At the MACE-MPA-0 (machine-learned potential) level, Mg₂CdZnO₄ (space group C2/m) shows a heat of formation of -1.99 eV atom⁻¹.

At the PET-OMat-S (machine-learned potential) level, RuIrNi (space group P3m1) shows a heat of formation of 0.07 eV atom⁻¹.